First-principles data

Q: What does DFT-r2SCAN give for the (100) CuGaSi2As4 surface (Pc) (remark: may be polar)?
A: The surface energy is 0.73 J/m².

Q: What does RPBE give for LiAlO2 (Pnma) (compare: structure)?
A: The band gap in RPBE is 5.65 eV.

Q: What does Boltzmann transport in two models of scattering (r²SCAN's bands fitted to HSE06's, with spin-orbit coupling) give for CdSb2 (I4122) (temperature: 600, bands: hse06, doping: 19)?
A: The two-signed Seebeck coefficient at 600 K is -32 μV/K.

Task: estimate the DFT-PBEsol result for Mg2HfIr2Au (P4/mmm).
Answer: shear modulus 56 GPa and Young's modulus 148 GPa